Calculated properties

compound & system & functional & remark & ¹¹⁵In quadrupolar coupling constant C_Q [MHz] \\
\hline
a-InGaZnO$_4$ (cooling rate 3 K/ps) & In atom (bonded to 5 O; 3.88 Å from the defect) at an O vacancy holding one H (charge +1; as H on metal; the missing O was bonded to 1 In, 1 Ga and 2 Zn; nearest metals Zn at 1.7 Å, Zn at 1.8 Å, Ga at 2.1 Å, In at 3.0 Å and Zn at 3.2 Å) & HSE06 on r2SCAN geometries & such values missed their lab check, which had only other elements; a learned potential made the glass; includes a lasting rearrangement of the glass & 99 \\